First-principles data

formula, system, method, remark, result
CCHO adsorbed on Ru(10-15), -, r²SCAN+rVV10//rev-vdW-DF2, the same calculation in rev-vdW-DF2 missed its lab check, "formation energy relative to CH₄(g), H₂O(g) and H₂(g) 1.48 eV"
interstitial O₂ molecule in 1:4:1 amorphous In-Ga-Zn oxide (ratio In:Ga:Zn), "site beside a cavity, triplet O₂ when q = 0, no metal–O bond at either end, n-type limit with EF at the CBM, vs. O₂ gas", HSE, "a learned potential made the glass; not checked against measurements, and a related check on crystals missed; without dispersion; one site in one model", defect formation energy E^f[X^q] for q = 0 0.92 eV; defect formation energy E^f[X^q] for q = -1 -0.04 eV; defect formation energy E^f[X^q] for q = -2 -0.70 eV
O-site N dopant in amorphous InGaZnO (In/Ga/Zn = 1/2/1), "½N₂ and ½O₂ reservoirs, electron chemical potential at the CBM, O site with Ga/Zn/In bonds of 1.84/1.92/2.10 Å in the defect-free cell", DD-PBE0, "a learned potential made the glass; not checked against measurements, and a related check on crystals missed; a single hole may be bound too weakly; one site in one model", defect formation energy E^f[X^q] for q = 0 4.45 eV
interstitial O in amorphous In-Ga-Zn oxide (In:Ga:Zn = 2:1:2), "at a site where it rests at charge 0 as a peroxide ion, with O bonded to Zn at 1.99 Å, Zn at 2.05 Å, and O bonded to Ga at 2.10 Å, In at 2.24 Å, Zn at 2.25 Å, Fermi level at the conduction band minimum, against ½O2", DD-PBE0, "a learned potential made the glass; not checked against measurements, and a related check on crystals missed; one site in one model", defect formation energy E^f[X^q] for q = 0 0.84 eV; defect formation energy E^f[X^q] for q = -2 -1.26 eV
adsorbed CH₂C(O)CHCCHCH on Rh(111), -, RPBE//rev-vdW-DF2, the same calculation in rev-vdW-DF2 missed its lab check, "formation energy relative to CH₄(g), H₂O(g) and H₂(g) 8.19 eV"
CH₃N(CH₃)CH₂CH₂NCH₃ on Ni/Si-terminated NiSi(111), -, RPBE//rev-vdW-DF2, the same calculation in rev-vdW-DF2 missed its lab check, "formation energy relative to CH₄(g), NH₃(g) and H₂(g) 5.72 eV"
Ti(CH₃CH(CH₂)CH₃)(CH₃)Cl₂/Al₃Ti(110) (Al-terminated), -, r²SCAN+rVV10//rev-vdW-DF2, the same calculation in rev-vdW-DF2 missed its lab check, "formation energy referenced to solid Ti and gas-phase CH₄, HCl and H₂ -1.27 eV"
adsorbed CCO on Mo(111), -, r²SCAN+rVV10//rev-vdW-DF2, the same calculation in rev-vdW-DF2 missed its lab check, "formation energy relative to CH₄(g), H₂O(g) and H₂(g) 1.53 eV"